Calculated properties

At the r²SCAN+D3(BJ) level, rhombohedral CuAl₄ in No. 166 shows an average volume per atom of 14.6 Å³ per atom.
According to PBEsol, As substituting for C in Ge5Si2C in Cmm2 (1 in 4) has an energy of substitution of -1.95 eV.
According to TASK, monoclinic K₂VBr₆(001) surface in No. 12 (t_film = 11.8 Å) has an IP of 6.09 eV.
At the optPBE-vdW level, orthorhombic Ag₅Cu₄(010) surface in No. 69 (t_film = 4.0 Å) shows an average DOS within approximately ±0.2 eV of the Fermi level of 0.345 states/eV per atom.
According to HSE06, the Cl_S defect (4-fold site) in monoclinic Sc₂MnS₄ in No. 12 (1 out of 16) has a calculated largest eigenvalue gap in the neighborhood of the Fermi level of 1.772 eV and a calculated energy separation between the highest filled and lowest empty states of 0.000 eV.
At the MS0 level, the Zn_In defect in cubic HfPdAgIn in No. 216 (1 out of 8) shows an average DOS within approximately ±0.4 eV of the Fermi level of 0.410 states/eV per atom.
At the PET-OMat-S (machine-learned potential) level, orthorhombic ScTiNi(001) surface in No. 62 (t_film = 14.7 Å) shows a γ_surf of 1.58 J/m2.
At the r²SCAN level, the Ge_Si defect in orthorhombic Fe₅B₂Si in No. 69 (1 out of 4) shows an average DOS within approximately ±0.4 eV of the Fermi level of 0.555 states/eV per atom, a spin polarization ratio near the Fermi energy of -40.07 %, a net magnetic moment of the simulation cell (spin only) of 42.6 Bohr magnetons and a maximum atom-resolved spin moment of 2.495 Bohr magnetons.
According to LDA, tetragonal Mg₉In₂Al in No. 123 has an average DOS within approximately ±0.4 eV of the Fermi level of 0.373 states/eV per atom.
At the PBEsol level, tetragonal Ag₂GaBO₄(100) surface in No. 82 (t_film = 9.7 Å) shows a conduction band minimum below the vacuum level of 4.85 eV.
According to HSE06, the (100) surface of HgZnSeTe in Pmn21 (8.5 Å film) (remark: doubtful: it includes the strain energy of another functional's geometry) has a γ_surf of 0.15 J/m2.
At the PBEsol level, monoclinic Ta₃Si₅Ge in No. 5 shows an average DOS within approximately ±0.4 eV of the Fermi level of 0.302 states/eV per atom, a Hill shear modulus of 144.0 GPa, a modulus of elasticity (Hill average) of 345.5 GPa, a largest normal-mode wavenumber at the simulation cell's Brillouin-zone center of 406.9 1/cm, a formation energy referenced to the P6422 phases of TaSi₂ and TaGe₂ of 10.53 meV per atom and an isotropic Poisson ratio (VRH) of 0.200.
According to PBEsol, orthorhombic Rb₂Co₂NiS₄(110) surface in No. 69 (t_film = 7.3 Å) has a net magnetic moment μ of 0.37 μB/atom.
According to r²SCAN+rVV10, orthorhombic CsNa₂H₂F(010) surface in No. 71 (t_film = 11.5 Å) has a conduction band minimum below the vacuum level of 0.49 eV.
At the PBEsol level, a (110)-oriented slab of Pd₈In (thickness ≈ 12 Å, indexed as {100} in the underlying cubic cell) shows a cell parameter a of 3.907 angstrom, a b lattice parameter of 11.76 angstrom, a ⟨dNN⟩ of 2.740 angstrom and a height difference Δz between the highest and lowest atoms of 9.771 angstrom.
According to r²SCAN, Co4Pd in R-3m has a net magnetic moment μ of 1.55 μB/atom.
At the r²SCAN level, the Al_Co defect in orthorhombic CoNiSi₄ in No. 59 (1 out of 4) shows an energy of substitution of 3.96 eV.
At the LDA level, trigonal MnIr₃Al₂(10-10) surface in No. 164 (t_film = 14.7 Å) shows a work function of 5.00 eV.
According to PBEsol, the V_Hf⁰ defect (4-fold site) in a sheet of Hf₂S₃Te (periodic cell with 36 atoms) (remark: doubtful: this method may have relaxed the cell to another structure than the given one) has a work function of 5.71 eV.
At the PBEsol level, the Mo_Gd defect (site 2 of 2) in cubic gadolinium(III) oxide (1 out of 16) shows a net magnetic moment of the simulation cell (spin only) of 108 Bohr magnetons and a maximum atom-resolved spin moment of 6.855 Bohr magnetons.
According to HSE06, orthorhombic ZrPtGa₂(001) surface in No. 62 (t_film = 4.9 Å) (remark: doubtful: it includes the strain energy of another functional's geometry) has a γ_surf of 1.72 J/m2.
According to LDA, the In_Al defect in MgCu2-type lanthanum dialuminide (1 out of 16) (remark: doubtful: it includes the strain energy of another functional's geometry) has an energy of substitution of 0.01 eV.
At the PBEsol level, the (001) surface of Ca4PdIn in C2/c (11.2 Å film) shows a work function of 2.90 eV.
At the r²SCAN level, the V_Se⁰ defect in trigonal Y₃SeS₂ in No. 164 (relative to the pure elements, supercell of 24 atoms) shows a defect formation energy of 4.08 eV.